DFT results

Crystal & System & Method & Remark & ¹⁷O NMR quadrupolar coupling parameter C_Q [MHz] \\
\hline
glassy InGaZnO4 & O atom (bonded to 3 In; 3.20 Å from the defect) at an O vacancy (charge +2; the missing O was bonded to 2 In and 1 Ga; nearest metals In at 2.3 Å, Ga at 2.9 Å, In at 3.0 Å, Ga at 3.7 Å and Ga at 3.8 Å) & LAK on r2SCAN geometries & such values missed their lab check; a learned potential made the glass; the sign means little, as η is near 1 & -3.93 \\